Computed values

Task: estimate the DFT (PBEsol) result for In substituting for Al (In(Al)) in Co2AlSi2 [No. 164] (1 out of 9).
Answer: density of states N(E) averaged over approximately EF ± 0.4 eV 0.343 states/eV per atom

Q: What does hybrid DFT (HSE06) give for a neutral Hf vacancy (V(Hf)) in MgHf4N5 [No. 87] (30-atom supercell)?
A: The density of states N(E) averaged over approximately EF ± 0.4 eV is 0.138 states/eV per atom.

Q: What does DFT (r2SCAN) give for the (100) surface of Pb3Sn2Se2Te3 [C2/m] (6.4 Å film)?
A: The surface energy σ is 0.4 J m⁻².

Task: estimate the DD-RSH-CAM result for a neutral Cd vacancy (V(Cd)) in ordered Cd0.5Zn0.5S [No. 115] (32-atom supercell).
Answer: theoretical HOMO-LUMO energy gap ΔEHL 0.000 eV